Computed values

Q: What does HISS give for a W interstitial defect in monoclinic HfO2 (P21/c) (total magnetic moment 1 μB for q = +1 and 0 μB for q = 0) (remark: the spin is unsure; the host also self-traps holes; such values missed their lab check)?
A: The Eem^vert (h⁺ capture, initial q = 0) is 4.33 eV and the vertical absorption energy for exciting a valence band electron to the defect at charge +1 is 6.11 eV.

Q: What does HSE06 give for Mn replacing Zr in monoclinic ZrO2 (total magnetic moment 4 μB for q = -1 and 5 μB for q = -2) (remark: such energies were too low in their lab check)?
A: The vertical optical emission energy, conduction band to defect, charge -1 before capture is 0.91 eV and the vertical optical transition energy for electron ionization at q = -2 is 3.97 eV.

Q: What does HISS give for Sc replacing Si in β-SiC (total magnetic moment 1 μB for q = 0 and 0 μB for q = -1) (remark: such values missed their lab check)?
A: The vertical optical emission energy, conduction band to defect, charge 0 before capture is 1.38 eV, the vertical optical transition energy for electron ionization at q = -1 is 2.47 eV, the Eem^vert (h⁺ capture, initial q = -1) is 0.28 eV and the vertical absorption energy for exciting a valence band electron to the defect at charge 0 is 1.38 eV.

Q: What does HISS give for Ru replacing Ti in rutile (TiO2) (total magnetic moment 1 μB for q = -1 and 0 μB for q = -2) (remark: depends on the cell's size; the host also self-traps holes; such values missed their lab check)?
A: The Eem^vert (h⁺ capture, initial q = -2) is 2.77 eV and the vertical absorption energy for exciting a valence band electron to the defect at charge -1 is 4.08 eV.

Q: What does HISS give for Rh replacing Hf in ordered Hf0.5Zr0.5O2 (Pc) (total magnetic moment 1 μB for q = 0 and 0 μB for q = -1) (remark: the host also self-traps holes; such values missed their lab check)?
A: The Eem^vert (h⁺ capture, initial q = -1) is 1.31 eV and the vertical absorption energy for exciting a valence band electron to the defect at charge 0 is 3.26 eV.

Task: estimate the HISS result for the vacancy-H pair (V_Si–H_i) in β-Si3N4 (P63/m) (net magnetization 0 μB (q = -1), 1 μB (q = -2), metastable geometry for q = -2) (remark: a lower electronic state was found; one charge is never the lowest (negative U); such values missed their lab check).
Answer: vertical optical emission energy, conduction band to defect, charge -1 before capture 0.16 eV, vertical optical transition energy for electron ionization at q = -2 6.57 eV, Eem^vert (h⁺ capture, initial q = -2) 0.06 eV and vertical absorption energy for exciting a valence band electron to the defect at charge -1 6.46 eV

Task: estimate the HSE06 result for the B-Cr pair (B_Si–Cr_i) in c-Si (total magnetic moment 4 μB for q = +1 and 5 μB for q = 0) (remark: such energies were too low in their lab check).
Answer: vertical optical emission energy, conduction band to defect, charge +1 before capture 1.02 eV, vertical optical transition energy for electron ionization at q = 0 1.08 eV, Eem^vert (h⁺ capture, initial q = 0) 0.06 eV and vertical absorption energy for exciting a valence band electron to the defect at charge +1 0.12 eV

Q: What does DD-r2SCAN give for Zn on In's site next to a vacancy of In in bixbyite In2O3 (Ia-3) (on the In site with 6 O neighbours at a mean 2.18 Å and the In site with 6 O neighbours at a mean 2.19 Å, net spin 4 μB at charge +2 and 3 μB at charge +1) (remark: the same atoms are lower as another defect; the spin is unsure; such values missed their lab check)?
A: The vertical optical emission energy, conduction band to defect, charge +2 before capture is 1.36 eV.

Task: estimate the HSE06 result for Zn replacing Al in α-Al2O3 (R-3c) (total magnetic moment 2 μB for q = +1 and 1 μB for q = 0) (remark: such energies were too low in their lab check).
Answer: vertical optical emission energy, conduction band to defect, charge +1 before capture 6.76 eV and vertical absorption energy for exciting a valence band electron to the defect at charge +1 1.36 eV

Q: What does HISS give for Ag on Si's site in α-quartz SiO2 (P3221) (net spin 1 μB at charge -2 and 0 μB at charge -3, in a metastable form at charge -3) (remark: an unsure charge correction; such values missed their lab check)?
A: The vertical optical emission energy, conduction band to defect, charge -2 before capture is 0.39 eV, the vertical optical transition energy for electron ionization at q = -3 is 3.96 eV, the Eem^vert (h⁺ capture, initial q = -3) is 5.02 eV and the vertical absorption energy for exciting a valence band electron to the defect at charge -2 is 8.58 eV.

Q: What does r2SCAN give for Pb replacing Ga in beta-Ga2O3 (C2/m) (Ga site with O coordination number 6 and average bond distance 2.00 Å, supercell moment 1 μB for charge 0, 0 μB for charge -1) (remark: one charge is never the lowest (negative U); the host also self-traps holes; such energies were too low in their lab check)?
A: The Eem^vert (h⁺ capture, initial q = -1) is 1.55 eV.

Q: What does r2SCAN give for a Mg-site vacancy in rock-salt MgO (total magnetic moment 2 μB for q = 0 and 1 μB for q = -1) (remark: less sure for a partly filled level; such energies were too low in their lab check)?
A: The vertical optical emission energy, conduction band to defect, charge 0 before capture is 4.89 eV and the vertical absorption energy for exciting a valence band electron to the defect at charge 0 is 0.80 eV.